Formula & Symmetry & System & Method & Remark & Result \\
\hline
Mo$_3$Al$_8$ & C2/m & Au atom occupying a Mo lattice site (11-fold site), 1/9 substitution & DFT-r2SCAN & - & lattice parameter a 9.096 Å; unit-cell parameter b 3.676 Å; c-axis lattice parameter 10.08 Å; average of the 11 shortest interatomic distances from the doping site 2.796 Å; change in cell volume per atom 0.621 % \\
La5CoSn & P4/mmm & Au substituting for Co, 1 in 4 & vdW-DF-C09 & doubtful: it includes the strain energy of another functional's geometry & ΔE$_{sub}$ -1.12 eV \\
HfRhNiSn & F-43m & neutral Rh-on-Hf antisite, calculated in a cell of 32 atoms & HISS & - & electronic DOS in a window of about ±0.4 eV centered on the Fermi energy 0.431 states/eV per atom \\
Ti2W3 & R-3m & (0001) surface, 9.1 Å film & TM & - & electronic DOS in a window of about ±0.2 eV centered on the Fermi energy 1.306 states/eV per atom \\
(100) TaCo$_3$ surface & I4/mmm & 9.0-Å-thick slab & DFT-r2SCAN & - & computed band-gap energy 0.00 eV \\
Y$_3$RhGe$_3$ & P-1 & - & DFT-r2SCAN & - & lattice parameter a 4.263 Å; unit-cell parameter b 5.780 Å; c-axis lattice parameter 13.15 Å \\
Zr$_6$N$_6$TeS$_2$ & P-31m & - & DFT-r2SCAN & - & formation energy per atom -1.83 eV atom⁻¹ \\
(100) TiTaCu surface & P4/nmm & 4.8-Å-thick slab & r2SCAN+D3(BJ) & - & electronic DOS in a window of about ±0.2 eV centered on the Fermi energy 0.823 states/eV per atom \\
K$_2$NiO$_2$ & I4/mmm & - & DFT-r2SCAN & - & formation energy per atom -1.33 eV atom⁻¹ \\
LaCu$_7$O$_{12}$ & Im-3 & neutral La-on-Cu antisite (4-fold site), calculated in a cell of 40 atoms & DFT-PBEsol & - & electronic DOS in a window of about ±0.4 eV centered on the Fermi energy 0.445 states/eV per atom \\
Ti3Te & Pm-3n & - & DFT-HSE06 & - & electronic DOS in a window of about ±0.4 eV centered on the Fermi energy 1.063 states/eV per atom \\
Ti$_3$MoNi$_4$Si$_4$ & Pm & - & BLYP & - & electronic DOS in a window of about ±0.4 eV centered on the Fermi energy 0.635 states/eV per atom \\
Ta$_3$V$_8$Au & P3m1 & - & r2SCAN+rVV10 & - & electronic DOS in a window of about ±0.4 eV centered on the Fermi energy 0.944 states/eV per atom \\
Cs4Cl3Br & I4/mmm & (100) surface, 3.5 Å film & DFT-PBEsol & - & conduction band minimum below the vacuum level 1.21 eV \\
Nb2S & C2/m & (100) surface, 13.6 Å film & DFT-PBEsol & - & electronic DOS in a window of about ±0.2 eV centered on the Fermi energy 0.580 states/eV per atom \\
(001) Zr$_2$Sn surface & Pnma & 13.7-Å-thick slab & DFT-HSE06 & doubtful: it includes the strain energy of another functional's geometry & surface energy per unit area 1.83 J/m^2 \\